{"compound": "RbAgGaF6 (rubidium silver gallium fluoride)", "space_group": "C2", "system": "(100) surface plane, 5.7 Å thick film", "method": "DFT-HSE06", "remark": "doubtful: it includes the strain energy of another functional's geometry", "surface energy γ [J m⁻²]": 0.26}
{"compound": "intermetallic Zr4PtAg", "space_group": "P4/mmm", "system": "(101) surface plane, 9.5 Å thick film", "method": "PET-MAD-S 1.6 (machine-learned potential)", "surface energy γ [J m⁻²]": 1.98}
{"compound": "CaAlAsO", "space_group": "P63mc", "system": "(11-20) surface plane, 9.7 Å thick film", "method": "DFT-PBEsol", "surface energy γ [J m⁻²]": 0.85}
{"compound": "intermetallic Ca5Mg4Y", "space_group": "P4/mmm", "system": "(101) surface plane, 15.2 Å thick film", "method": "r2SCAN+SOC", "remark": "doubtful: it includes the strain energy of another functional's geometry", "surface energy γ [J m⁻²]": 0.72}
{"compound": "V2CrB6 (vanadium chromium boride)", "space_group": "P6/mmm", "system": "(10-10) surface plane, 17.8 Å thick film", "method": "SevenNet-0 (machine-learned potential)", "surface energy γ [J m⁻²]": 2.51}
{"compound": "Cu2SiSe3", "space_group": "Imm2", "system": "(010) surface plane, 11.5 Å thick film", "method": "DFT (LDA)", "remark": "doubtful: it includes the strain energy of another functional's geometry", "surface energy γ [J m⁻²]": 0.39}
{"compound": "RaSb2O6", "space_group": "P-31m", "system": "(10-11) surface, 11.0 Å film", "method": "DFT-HSE06", "surface energy γ [J m⁻²]": 0.78}
{"compound": "CuBiS2 (copper bismuth sulfide)", "space_group": "R-3m", "system": "(11-20) surface plane, 8.3 Å thick film", "method": "rVV10", "remark": "doubtful: it includes the strain energy of another functional's geometry", "surface energy γ [J m⁻²]": 0.37}
{"compound": "Zr3O (zirconium oxide)", "space_group": "R-3c", "system": "(10-10) surface plane, 6.5 Å thick film", "method": "r2SCAN+rVV10", "remark": "doubtful: it includes the strain energy of another functional's geometry", "surface energy γ [J m⁻²]": 2.12}
{"compound": "intermetallic NbPtAu", "space_group": "Cmcm", "system": "(001) surface plane, 11.6 Å thick film", "method": "PET-MAD-S 1.6 (machine-learned potential)", "surface energy γ [J m⁻²]": 1.97}
{"compound": "ordered TaW0.2Mo0.8", "space_group": "P4/mmm", "system": "(110) surface plane, 9.0 Å thick film", "method": "DFT-r2SCAN", "surface energy γ [J m⁻²]": 2.91}
{"compound": "MnAl", "space_group": "Pm-3m", "system": "(110) surface, 18.5 Å film", "method": "optB86b-vdW", "remark": "doubtful: it includes the strain energy of another functional's geometry", "surface energy γ [J m⁻²]": 2.05}